Compound; Symmetry; System; Theory; Remark; Weakest principal silicon-29 hyperfine coupling [MHz]; Intermediate-magnitude principal value of the ²⁹Si hyperfine tensor [MHz]; ²⁹Si A-tensor eigenvalue of greatest magnitude [MHz]
4H-carborundum; -; Mg_Si–Si_C center, 4H polytype, charge +1, spin 1/2, on the hexagonal site of Si and the quasi-cubic site of C, about Cs symmetry, nucleus: Si with 3 C at 1.87 to 1.90 Å and 1 Si at 2.30 Å, 2.3 Å from the atom with the most spin; HSE06 hybrid DFT; "this charge is never the stable one; the isotropic part lacks core polarization"; 9.50; 9.66; 10.9
diamond cubic Si; Fd-3m; Ga on Si's site next to Pt on Si's site, charge 0, spin 1/2, about Cs symmetry, nucleus: Si with 4 Si at 2.35 to 2.36 Å, 3.95 Å from the atom with the most spin, mean of 2 alike; HSE06 hybrid DFT; the isotropic part lacks core polarization; -18.6; -19.7; -33.7